Calculated properties

AlF on Rh(100) was studied in r2SCAN+rVV10//rev-vdW-DF2 (remark: the same calculation in rev-vdW-DF2 missed its lab check on binding energies), where its harmonic free energy of adsorption at 10 Pa (200 °C) equals -3.03 eV, its harmonic free energy of adsorption at 10 Pa (300 °C) equals -2.79 eV and its harmonic free energy of adsorption at 10 Pa (400 °C) equals -2.56 eV.
the reaction Ru(PhEt)(chd)(g) + 16 H2O(g) → Ru(s) + C6H6(g) + 8 CO2(g) + 22 H2(g) (PhEt: ethylbenzene, chd: 1,3-cyclohexadiene) was studied in rev-vdW-DF2 (remark: this method missed its lab check, putting depositions too far uphill), where its electronic reaction energy equals 7.38 eV, its reaction free energy with each gas at 1 bar (200 °C) equals -3.93 eV, its reaction free energy with each gas at 1 bar (300 °C) equals -5.47 eV and its reaction free energy with each gas at 1 bar (400 °C) equals -7.06 eV.
An O vacancy holding one H (charge 0; as H on metal; the missing O was bonded to 1 Ga and 2 Zn; nearest metals Zn at 1.8 Å, Zn at 2.1 Å, Zn at 2.7 Å, Ga at 2.7 Å and Zn at 2.8 Å) in a-GaZnO (Ga:Zn = 1:5) was studied in HSE06 (remark: not checked against measurements; a learned potential made the glass), where its energy relative to the mean of the two neighbouring charge states (positive if this form is never stable) equals 1.07 eV.
Within RPBE//rev-vdW-DF2, the reaction AlH(CH3)2* → AlH(CH3)* + CH3* on Al-terminated Al3Ta(110) precovered with 5.7 I per nm² (1.4 nm² cell) (remark: the layer rearranges into a higher form than its reference, and a lower one may exist; an adsorbed state may be short-lived; only an estimate, as no saddle converged; further bonds break past the saddle) is found to have a reverse activation barrier from the separately adsorbed products of 0.09 eV.
CHF3 adsorbed on bare AlN(10-10) (coverage 1.08 per nm², intact) was studied in ωB97M-V//r2SCAN+rVV10 (remark: not checked against measurements), where its adsorption energy (negative if bound) equals -0.83 eV.
Within harmonic transition-state theory on rev-vdW-DF2, the reaction Zr(CH3CH(CH2)CH3)F3* + H* → ZrF3* + CH3CH(CH3)CH3* on Al-terminated D023-ZrAl3(110) (remark: this method missed its lab check on barriers) is found to have a log10 of the forward rate constant in s⁻¹ (200 °C, per site at unit coverages) of 0.0, a log10 of the forward rate constant in s⁻¹ (300 °C, per site at unit coverages) of 2.6, a log10 of the forward rate constant in s⁻¹ (400 °C, per site at unit coverages) of 4.4 and a log10 of the backward rate constant in s⁻¹ (300 °C, per site at unit coverages) of 4.1.
Within HSE06 ΔSCF, an N atom (bonded to 3 Si at 1.75 to 1.77 Å; 3.6 Å from the defect's centre; 0.9 Å into the 4H-SiC from the interface) at interstitial H (charge -1; 3.8 Å into the 4H-SiC from the interface) in a stack of nitrided SiO2/4H-SiC(11-20) (remark: atoms' shifts narrowly missed their lab check; one small model of the interface) is found to have a core-level N 1s binding energy (from the valence band maximum of 4H-SiC, calibrated to one measured line) of 395.50 eV.
Within HISS, interstitial C near the interface of Al2O3 on 4H-SiC(0001) (0.5 Å into the amorphous Al2O3 from interface 2, the C face, (000-1), of 4H-SiC against Al2O3, bonded to 1 C + 3 Si at charge +2, bonded to 2 Al + 1 C + 1 Si at charge -4) (remark: one site in one model; shallow levels aren't counted; includes a wider rearrangement of the stack; involves a charge that breaks a bond of the interface's own; the defect moves or rebonds away from this site; its depth differs with its charge) is found to have a stable charge with the Fermi level at the VBM of 4H-SiC of 2 e and a stable charge with the Fermi level at the CBM of 4H-SiC of -4 e.
Within ωB97X-D3(BJ), the transition state of the gas-phase protolysis Rh(EtCp)(cod) + HI → Rh(cod)I + EtCpH (singlet path; EtCpH: 1-ethylcyclopentadiene, cod: 1,5-cyclooctadiene) is found to have a magnitude of the imaginary frequency of 1064 cm-1 and a total Hirshfeld charge on the first reactant's atoms of 0.39 e.
Within LDA, polar orthorhombic (Pca21) ZrO2 with C on 3.12% of the anion sites and compensating vacancies on 3.12% of the O sites (stress-free, Zr32C2O60 cell, uniform polarization reversal with the polar and spacer layers swapping roles) (remark: not checked against measurements) is found to have a switching barrier of 49.4 meV per formula unit, an energy of the reversed state relative to the start, with the dopants left in place of 48.1 meV per formula unit and a spontaneous polarization (half the charge switched along c) of 47.5 μC/cm².
A vanadium dopant on a Bi site in rhombohedral Bi2Te3 (R-3m) was studied in DD-RSH-CAM (remark: this charge state isn't settled), where its distance from the V atom to its nearest neighbour, Te (charge -1) equals 2.94 Å and its displacement of the V atom from the lattice site (charge -1) equals 0.22 Å.
the transformation of In(NH2)2(NH3)(NHIn(NH2)2(NH3)) into In(NH2)2(NH3)(OOH) and In(NH2)3(NH3) by reaction with H2O2 under aqueous conditions (pure water as a continuum only, non-dissociated solutes at 1 mol/L) was studied in ωB97M-V/SMD//B3LYP-D4 (remark: checked against only a few measurements), where its Gibbs energy of reaction at 25 °C equals -24.3 kJ/mol and its electronic energy of reaction equals -6.1 kJ/mol.
The removal of one surface atom as InF3(g) on initially bare InP(110), after adsorbing 2.7 F per nm² (1.47 nm² cell) was studied in HSE06//r2SCAN+rVV10 (remark: not checked against measurements; a rebuilt layer, which a real surface needn't reach; an upper bound), where its removal energy (at the easiest site found, with any ligands taken from the surface) equals 5.42 eV.
The N-Ca pair (N_{O}–Ca_{Zr}) in baddeleyite (ZrO2) (charge +3, at a 3-fold site of O, C1 symmetry, local vibrational mode: the 2nd highest of 3, mainly a stretch of O-N) was studied in r2SCAN (remark: the structure may be metastable in r2SCAN), where its share of the mode's kinetic energy (on the defect's N) equals 0.63 and its share of the mode's kinetic energy (on an O 1.28 Å from the defect's N) equals 0.35.
Within DD-PBE0, interstitial H in amorphous In-Sn-O with an In/Sn atomic ratio of 5/1 (155-atom cell, configuration 1) (remark: a learned potential made the glass; not checked against measurements) is found to have a transition level below conduction band (+1/-1, between each charge's most stable site, counting only the hydride at -1) of -1.24 eV and a transition level below conduction band (+1/-1, between each charge's most stable site) of -0.93 eV.
Within DD-PBE0 on HSE06 geometries, Ga on Al's site next to N on O's site in α-Al2O3 (R-3c) (charge +2, spin 1/2, about C1 symmetry, nucleus: Al with 5 O at 1.84 to 1.98 Å and 1 N at 1.96 Å, 1.96 Å from the atom with the most spin) is found to have a quadrupole coupling eQVzz/h of ²⁷Al of 4.39 MHz and a net spin on the atom (in its Voronoi cell) of -0.004 electrons.
Within HSE06, a Cd dopant on a Ga site in cubic GaP (lowest-energy configuration for each charge state) (remark: not checked against measurements) is found to have a change in formation energy at a hydrostatic volume change of -1.5% (charge -1, Fermi level at the valence band top) of 74 meV, a change in formation energy at a hydrostatic volume change of +1.5% (charge -1, Fermi level at the valence band top) of -72 meV, a change in formation energy at -2% biaxial strain in the (001) plane (charge -1, Fermi level at the valence band top) of 24 meV, a change in formation energy at +2% biaxial strain in the (001) plane (charge -1, Fermi level at the valence band top) of -253 meV, a change in formation energy at -1% strain under uniaxial stress along [110] (charge -1, Fermi level at the valence band top) of -34 meV and a change in formation energy at +1% strain under uniaxial stress along [110] (charge -1, Fermi level at the valence band top) of -62 meV.
Within HISS, the vacancy-N pair (V_{Zn}–N_{O}) in B4 ZnO (total magnetization (μB): 1 for q = 0, 2 for q = -1, metastable minimum for q = 0) (remark: one charge is never the lowest (negative U); may be a broken-symmetry spin state) is found to have a mass-weighted displacement ΔQ between the charge states (0/-1) of 2.76 amu^½ Å and a largest displacement of an atom between the charge states (0/-1) of 0.18 Å.
Within HSE06, the Sn-Al pair (Sn_{C}–Al_{C}) in C (Fd-3m) (charge 0, spin 1/2, about Cs symmetry, nucleus: Al with 9 C at 1.76 to 2.25 Å and 1 Sn at 2.32 Å, part of the defect, 1.76 Å from the atom with the most spin) is found to have a quadrupole coupling eQVzz/h of ²⁷Al of -13.2 MHz, a field-gradient asymmetry η of 0.17, a net spin on the atom (in its Voronoi cell) of 0.021 electrons, a net s spin on the atom (in its PAW sphere) of -0.005 electrons, a net p spin on the atom (in its PAW sphere) of 0.015 electrons and a net d spin on the atom (in its PAW sphere) of 0.023 electrons.
An O atom (neighbours Ga at 1.88 Å (which has 4 O), Ga at 1.91 Å (4 O), In at 2.30 Å (6 O), In at 2.34 Å (6 O); 3.99 Å from the defect) at an O vacancy holding one H (charge +1; as H on metal; the missing O was bonded to 3 In and 1 Ga; nearest metals In at 2.2 Å, In at 2.2 Å, In at 2.2 Å, Ga at 2.3 Å and Ga at 4.0 Å) in a-InGaO (In:Ga = 2:1) was studied in LAK ΔSCF on r2SCAN geometries (remark: not checked against measurements; a learned potential made the glass; without the cell's charged background, about 0.2 eV higher per unit of positive charge), where its core-level O 1s binding-energy shift (relative to its element's mean in the defect-free film) equals 0.50 eV.
The etch step *TiCl2 + *O + HF(g) + H2O(g) → *TiCl2-F + *O-H + H2O(g), where F is shared with Ti (HF splitting its H-F bond over TiCl2 and O, with H2O as the proton's relay) on chlorinated rutile TiO2(110), with 2.6 terminal Cl and 2.6 bridging Cl per nm² (at a site where one Ti atom starts bonded to O at 1.83, O at 1.84, O at 1.96, O at 2.01, Cl at 2.47, Cl at 2.50 Å, 1.15 nm² cell) was studied in r2SCAN+rVV10 (remark: includes the strain of a crowded layer; sensitive to the slab's thickness; the saddle covers only a later part of the step), where its zero-point correction to the activation barrier (from the adsorbed state) equals 0.00 eV and its zero-point correction to the transition-state energy (relative to the separated reactants) equals 0.16 eV.
A Ga atom (bonded to 4 O at 1.82 to 1.85 Å) (the lower in coupling of 2 such) in amorphous In-Ga-Zn-O (In:Ga:Zn = 1:4:1) (defect-free, melt-quenched sample 4) was studied in r2SCAN (remark: such values missed their lab check; a learned potential made the glass), where its quadrupole coupling C_Q of ⁷¹Ga equals -11.7 MHz and its field-gradient asymmetry η equals 0.09.
Within r2SCAN, the vacancy-F pair (V_{O}–F_{O}) in low quartz (SiO2) (total magnetization (μB): 0 for q = +3, 1 for q = +2, metastable minimum for q = +3) (remark: one charge is never the lowest (negative U); the pair isn't bound at some charges; an unsure charge correction; the carrier changes its orbital on the way; one vibration describes it poorly; from an extrapolated curve; such barriers missed their lab check, and real ones can be far lower) is found to have a Marcus capture barrier (hole capture at charge +2) of 0.58 eV.
Within HSE06+D3(BJ)//r2SCAN+rVV10, a lone Pb adatom on an octahedrally coordinated (1T) HfS2 monolayer (remark: the same calculation in r2SCAN+rVV10 missed its lab check on metal adatoms; the program warned about an electronic state; may depend on the cell and k-mesh) is found to have an adsorption energy from the free atom (negative if bound) of -1.884 eV.
H3O⁺-mediated Si–N hydrolysis in the SiN_x cluster model Si(OH)3-NHSiH3 in aqueous acid (+1 explicit H2O, [etchant] = 1 M, associative route) was studied in LC-ωPBE-D3(BJ)/SMD//B3LYP-D4 (remark: this method missed its lab check; with so few waters the separated reactants lie too high, so the etchant seems too reactive), where its Gibbs energy of the reactant complex relative to the separated reactants (25 °C) equals 9.4 kJ/mol, its Gibbs energy of the first transition state relative to the separated reactants (Si-O forms, 25 °C) equals 19.7 kJ/mol, its Gibbs energy of the intermediate relative to the separated reactants (adduct, 25 °C) equals 11.1 kJ/mol, its Gibbs energy of the second transition state relative to the separated reactants (Si-N breaks and H transfer, 25 °C) equals 26.3 kJ/mol and its Gibbs energy of the product complex relative to the separated reactants (25 °C) equals -48.1 kJ/mol.
Within r2SCAN, a Ge dangling bond back-bonded to three Ge atoms near the HfO2/Ge(001) interface (0.7 Å into the Ge from interface 2, the lower (001) face of Ge against HfO2, total charge -1, reaction: Ge-H + H in a bond of the channel → bare Ge + H2) (remark: one path at one site in one model; the bonds that change differ from those named; not checked against measurements) is found to have a forward barrier of 0.71 eV, a reverse barrier of 1.53 eV and a reaction energy (final less initial state) of -0.82 eV.
As on Mg's site in MgZnO2 (Pmc21) (an ordered alloy) was studied in G0W0@r2SCAN + r2SCAN relaxation energies (remark: an unsure finite-size correction; the host's gap may be too narrow; not converged with the cell's size; not checked against measurements), where its transition level above valence band (+3/+1) equals 2.15 eV.
Within HSE06, the F-Pt pair (F_{i}–Pt_{Si}) in Si-I (total magnetization (μB): 1 for q = 0, 0 for q = -1, metastable minimum for q = -1) (remark: such energies were too low in their lab check) is found to have a vertical photoionization energy (electron release from charge -1) of 0.31 eV, a vertical emission energy if radiative (hole capture at charge -1) of 0.83 eV and a vertical photoionization energy (hole release from charge 0) of 1.11 eV.
Within DD-PBE0 on HSE06 geometries, a Cd dopant on a Si site in zinc-blende SiGe (F-43m) (ordered alloy, charge state 0, S = 1, approximate C3v symmetry) (remark: the ground state is unsure; probably depends on the cell's size) is found to have a net spin on all the Cd atoms of 0.17 electrons, a net spin on all the Ge atoms of 1.18 electrons and a net spin on all the Si atoms of 0.65 electrons.
the third transition state in the aqueous cleavage of the Hf-O bond of HfF3-OSi(OH)3 (a cluster model of a silicate of Hf) by HF2⁻ (3 further explicit waters, etchant at 1 mol/L, a path on which the metal first binds the new group; at this point: H transfer) was studied in B3LYP-D4/C-PCM, where its Hf-O distance (bond to the leaving group) equals 2.244 Å and its magnitude of the imaginary frequency equals 416 cm-1.
The H-C pair (H_{i}–C_{B}) in BN (F-43m) (charge -1, spin 1/2, about Cs symmetry, nucleus: N with 3 B at 1.48 to 1.49 Å, 1.96 Å from the atom with the most spin) was studied in HSE06 (remark: this charge is never the stable one), where its isotropic ¹⁴N hyperfine coupling a equals 80.3 MHz, its axial ¹⁴N hyperfine coupling b (A∥ = a + 2b) equals 14.6 MHz, its quadrupole coupling eQVzz/h of ¹⁴N equals -1.93 MHz, its field-gradient asymmetry η equals 0.15, its net spin on the atom (in its Voronoi cell) equals 0.255 electrons and its net s spin on the atom (in its PAW sphere) equals 0.028 electrons.
An ordered monolayer of the phosphonic acid C18H39O3P (R-PO(OH)2 → RPO3* + H2, R = octadecyl) on bare Au(111) surface (coverage 3.92 molecules nm⁻², 2 per surface cell) was studied in optB88-vdW on rev-vdW-DF2 geometries (remark: not checked against measurements; noisy by about 0.05 eV; without the herringbone reconstruction), where its work function of the uncoated surface equals 5.51 eV.